DFT results

compound & case & functional & remark & energy of the segregated solute minus that of the solute on a substitutional site in bulk Mo [eV] \\
\hline
Al segregated at the Σ5 (310)[001] symmetric tilt grain boundary in bcc Mo & most stable interstitial site, one solute atom per 0.78 nm² & r2SCAN & this method missed its lab check & 1.54 \\